DFT results

hybrid DFT (HSE06) run on LaAgCuIn3 in P-6m2 finished: calculated band gap = 0.00 eV
PET-OMAD-S (machine-learned potential) run on CaMgPd2Si2 in P-3m1 finished: ΔH_f = -0.72 eV per atom
r²SCAN-L run on P-Ti3AlC, under uniaxial strain of +0.75% in the [110] direction finished: volume per atom = 14.5 Å³/atom
hybrid DFT (HSE06) run on ErAuCu4 in F-43m, (001)-plane biaxial strain: +2.4%, cell clamped out of plane (remark: doubtful: the run may have ended in a false, metastable or unconverged electronic or spin state) finished: near-Fermi-level density of states (DOS, window half-width ≈ 0.2 eV) = 0.960 states/eV per atom, DOS spin polarization near E_F = -50.87 %, largest atomic spin magnetic moment = 2.529 μB